Computed values

According to PBEsol, InGa5Al4Sb10 in Pm has an enthalpy of mixing ΔH$_{mix}$ from the Cm end members Ga$_{3}$Al$_{2}$Sb$_{5}$ and In$_{3}$Al$_{2}$Sb$_{5}$ of 3.586 meV/atom.
At the PBEsol level, In$_{5}$GaAl$_{4}$Sb$_{10}$ in Pm, monoclinic shows an enthalpy of mixing ΔH$_{mix}$ from the Cm end members Ga$_{3}$Al$_{2}$Sb$_{5}$ and In$_{3}$Al$_{2}$Sb$_{5}$ of 2.273 meV/atom.